When neutral antisite Nb on the Ta sublattice (Nb(Ta)) (site 1 of 2) in tantalum niobium tungsten silicide (Ta2NbWSi8) in P2/m (24-atom cell) is calculated with rMS-RPBEl, the density of states within about 0.4 eV of the Fermi level is 0.263 states/eV per atom.
We ran r2SCAN+rVV10 on Bi substituting for S (Bi(S)) in TeS2 in C2 (1 in 16) (remark: doubtful: it includes the strain energy of another functional's geometry) and found that its substitution energy is 0.38 eV.
We ran DFT (PBEsol) on AlBSb2 in I-42d and found that its formation energy is 0.40 eV/atom.
We ran HSE06+D3(BJ) on a two-dimensional (2D) nanosheet of AgP2VS6 in P2/c (2 layers) (remark: not the ground state) and found that its net magnetic moment is 0.20 μB/atom.
We ran PBEsol+U+D3(BJ) on the (100) surface of LaCuO3 in P21/c (12.8 Å film) (remark: doubtful: it includes the strain energy of another functional's geometry) and found that its surface energy is 1.03 J/m2.
When Zr substituting for Ti (Zr(Ti)) (next to 6 N) in Ti8Si2C3N3 in P-3m1 (12.5% Zr) is calculated with LDA (VWN), the density of states within about 0.4 eV of the Fermi level is 0.323 states/eV per atom.
We ran DFT-LDA on VTe2H in R3m and found that its mean electron effective mass is 0.61 m_e.
When a (110)-oriented surface of Fe-Pd-Al compound FePdAl2 in P4/mmm (4.1 Å film) is calculated with AM05, the net magnetic moment is 0.62 μB/atom.
We ran HSE06 hybrid DFT on a neutral Sr vacancy in SrAuBi in P63/mmc (24-atom cell, from the pure elements) (remark: doubtful: it includes the strain energy of another functional's geometry) and found that its formation energy is 3.39 eV.
We ran HSE06 hybrid DFT on the GeTe2 (110) surface in I-42d (8.2 Å film) and found that its ionization energy is 4.58 eV.
When ordered In0.5Ga0.5Al2NP2 in Cm is calculated with HSE06 hybrid DFT, the mean distance from In to its 4 nearest neighbours is 2.390 Å and the mean distance from Ga to its 4 nearest neighbours is 2.222 Å.
When Re substituting for Au in B11 TiAu in P4/nmm (1 in 16) is calculated with WC (remark: doubtful: it includes the strain energy of another functional's geometry), the substitution energy is 1.82 eV.
We ran DFT-LDA on the Sr3BeN2O (110) surface in P4/mmm (13.2 Å film) and found that its electron affinity is 2.29 eV.
When a (11-20)-oriented surface of lutetium bismuth oxide (LuBiO2) in R-3m (6.8 Å film) is calculated with DFT (PBEsol), the density of states within about 0.2 eV of the Fermi level is 0.132 states/eV per atom.
We ran N12 on the Zr-In compound Zr2In in Cmcm and found that its volume is 21.9 Å³/atom.
We ran rev-vdW-DF2 on a (100)-oriented surface of Mg-Rh-Ag compound Mg6RhAg in I4/mmm (11.4 Å film) and found that its work function is 4.14 eV.
When As substituting for S in Mg4STe3 in Pmn21 (1 in 4) is calculated with M11 (remark: doubtful), the theoretical widest gap near the Fermi level is 5.171 eV.
We ran SOGGA on a neutral Cl vacancy (site 2 of 3) in SnCl2 in C2/m (27-atom cell) and found that its net spin moment of the cell is 0.999 μB and its largest spin moment on one atom is 0.275 μB.
We ran SevenNet-0 (machine-learned potential) on the Sc4GeS3 (100) surface in I4/mmm (13.1 Å film) and found that its surface energy is 0.50 J/m2.
We ran optB88-vdW on the neutral Fe self-interstitial (Fe(i)) in iron chloride (FeCl4) in Cmmm (30-atom cell, Cl-rich) (remark: doubtful: it includes the strain energy of another functional's geometry) and found that its formation energy is 0.77 eV.
We ran SOGGA on Sc3Rh2Cu in P2/m and found that its theoretical band gap is 0.00 eV.
We ran DFT (PBEsol) on a (001)-oriented surface of magnesium palladium arsenide (MgPd2As) in Cmcm (14.4 Å film) and found that its surface energy is 1.48 J/m2.
When a (10-10)-oriented surface of cadmium zinc selenide (CdZn2Se3) in P31m (6.1 Å film) is calculated with HSE06 hybrid DFT, the electron affinity is 3.48 eV.
We ran HSE03 on Mn5Fe3Co4Sn2Si2 in I-42m and found that its net magnetic moment is 2.06 μB/atom.